According to rev-vdW-DF2, the band of the symmetric C-H stretch of CH3 bonded to N (one mode per cell) at the reacting site after the step (O)2Hf(NEtMe)2* + H2O → (O)2Hf(NEtMe)(OH)* + HNEtMe (earlier: Hf(NEtMe)4 binds at O-H and loses NEtMe as HNEtMe, then the grafted group loses NEtMe as HNEtMe to another O-H) on OH-terminated amorphous SiO₂ (4.1 OH nm⁻²) (supercell cross-section 1.5 nm²) (remark: such values missed their lab check in r2SCAN+rVV10; one small patch, and a learned potential made the glass; the product may have lower forms) has a harmonic wavenumber of 2882 cm-1.